First-principles data

a-InGaZnO4 at a low density of 5.53 g/cm³, O atom (bonded to 1 In and 2 Ga; 2.87 Å from the defect) at an O vacancy holding one H (charge +1; as H on metal; the missing O was bonded to 4 In; nearest metals In at 2.2 Å, In at 2.3 Å, In at 2.5 Å, In at 2.5 Å and Ga at 3.5 Å)
functional: r2SCAN meta-GGA
remark: such values missed their lab check; a learned potential made the glass
¹⁷O quadrupole coupling constant (C_Q): 6.28 MHz
quadrupole asymmetry parameter η: 0.03